SrGeV2O8 (C2/m) by OFR2 (remark: doubtful: it includes the strain energy of another functional's geometry) => energy of formation -2.45 eV/atom
Mg4La3 (I4/mmm) by r2SCAN-L => theoretical band gap 0.00 eV
Sr2PtZn3Ga4 (C222), Au on the Zn site (Au_Zn) (5-fold site), 1 in 9 by r²SCAN => lattice constant a 6.145 Å, lattice constant b 6.152 Å, lattice constant c 10.65 Å, mean distance from the doped site to its 5 nearest neighbours 2.636 Å, change in volume per atom 0.496 %
Ge4C (R-3m) by PBEsol => elastic Debye temperature 383.8 K
Ti3Ru8Al5 (I4mm), neutral Ru vacancy (V_Ru) (site 1 of 4), 32-atom cell by PBEsol => density of states within about 0.4 eV of the Fermi level 0.639 states/eV per atom
Sr3ScTa2O9 (P-3m1), neutral Sc-on-Sr antisite defect (Sc_Sr) (site 1 of 2), 30-atom cell, from the pure elements by r2SCAN+SOC (remark: doubtful: it includes the strain energy of another functional's geometry) => defect formation energy 3.44 eV
TaWV2S8 (Pmm2), Sb on the vanadium site (Sb_V) (site 1 of 2), 1 in 4 by rVV10 => density of states within about 0.4 eV of the Fermi level 0.475 states/eV per atom, spin polarisation near the Fermi level -7.75 %, largest spin moment on one atom 0.767 μB
Nb3Zn (Pm-3n), neutral Zn-on-Nb antisite defect (Zn_Nb), 32-atom cell, Nb-rich by HSE06 (remark: doubtful: it includes the strain energy of another functional's geometry) => defect formation energy -0.13 eV
BaVS3 (Cmc21), (010) surface, 5.7 Å film by HSE06 (remark: doubtful) => electron affinity 3.72 eV
NbIr3 (Pm-3m), Hf on the Ir site (Hf_Ir), 1 in 24 by r²SCAN => density of states within about 0.4 eV of the Fermi level 0.421 states/eV per atom
(11-20) PdNi3GeSi surface (P3m1), 7.9 Å film by HSE06 => work function 5.01 eV
CaMg2S3 (P-3m1) by PBEsol => lowest optical phonon at the zone centre (negative if imaginary) 129.1 cm⁻¹